Calculated properties

Crystal & Symmetry & System & Functional & Isotropic aggregate V_S [km s⁻¹] & Debye temperature from elastic wave velocities [K] & observed \\
\hline
CrN (chromium mononitride) & I4/mmm & - & DFT (r2SCAN) & 5.610 & 889.3 & - \\
SiGe & Pmma & - & DFT (PBE) & 3.813 & 447.8 & - \\
Al2RhRu & P2/m & P2/m order & SevenNet-l3i5 (machine-learned potential) & 3.044 & 427.4 & - \\
NbTaN2 & Imm2 & - & DFT (PBEsol) & 4.698 & 702.0 & - \\
InPdAu2 & Pmmm & - & DFT (PBE) & 1.468 & 188.6 & - \\
SnSi4Ge5 & I-4 & - & GFN1-xTB (tight binding) & 2.966 & 342.5 & - \\
TiCrAlC & P-3m1 & P3m1 order with 17% unlike pairs & MACE-MPA-0 (machine-learned potential) & 4.627 & 659.3 & - \\
GeSi4C5 & I-4 & - & GFN1-xTB (tight binding) & 6.098 & 891.5 & - \\
Al3PAs2 & P3m1 & - & DFT (PBEsol) & 3.553 & 419.7 & - \\
C11b moly disilicide & - & - & DFT (r2SCAN) & 5.578 & 768.8 & Debye temperature 684 K \\
MoTiN & P2_1/c & - & DFT (PBE) & 3.535 & 510.8 & - \\
dhcp aluminium & - & - & DFT (r2SCAN) & 3.740 & 495.2 & Al (Fm-3m): transverse speed of sound 3080 m/s (mean value); Al (phase not stated): Debye temperature 398 K (32.4 K, calorimetric, from T^3 law at one temperature) \\